DFT results

- orthorhombic NbO2I in Pnma: r2SCAN+rVV10 occupation n_4d per Nb atom 2.7, normalized first moment of the occupied Nb 4d projected density of states about the VBM -4.97 eV, occupation n_2p per O atom 4.8, normalized first moment of the occupied O 2p projected density of states about the VBM -4.43 eV, occupation n_5p per I atom 5.2, normalized first moment of the occupied I 5p projected density of states about the VBM -1.93 eV
- Ca2IrAl in R3m: r2SCAN+rVV10 plasma frequency ωp 3.85 eV, √⟨v_F²⟩ 5.18 ×10⁵ m/s, ρ0λ product 18.4 ×10⁻¹⁶ Ω m², minimum unscreened plasma frequency 3.82 eV, maximum Drude plasma frequency 3.86 eV, resistivity × MFP along the best axis 17.3 ×10⁻¹⁶ Ω m²